First-principles data

compound; space group; system; theory; result
cubic MgO; Fm-3m, cubic; Na incorporated on the Mg sublattice neighboring a Mg-site vacancy (Na_Mg–V_Mg), charge +1, spin 2, about C2v symmetry, nucleus: Na with 6 O at 2.21 to 2.25 Å, part of the defect, 2.25 Å from the atom with the most spin; r2SCAN on HSE06 geometries; "e²qQ/h for ²³Na -1.59 MHz; atomic spin population (Voronoi partitioning) -0.004 electrons"
alpha-quartz SiO2; -; C incorporated on the O sublattice neighboring interstitial Na (C_O–Na_i), charge 0, spin 1/2, about C1 symmetry, nucleus: Na with 4 O at 2.07 to 2.34 Å, part of the defect, 4.84 Å from the atom with the most spin; HSE06; "e²qQ/h for ²³Na -7.16 MHz; asymmetry of the EFG tensor 0.71; atomic spin population (Voronoi partitioning) 0.000 electrons"